Formula, Space group, Case, Functional, Calculated energy gap [eV]
SnSi4C3Ge2, R3m, -, r²SCAN+rVV10, 0.00
FeCo2Ni, P4/mmm, +2% uniaxial strain along [100], RPBE, 0.00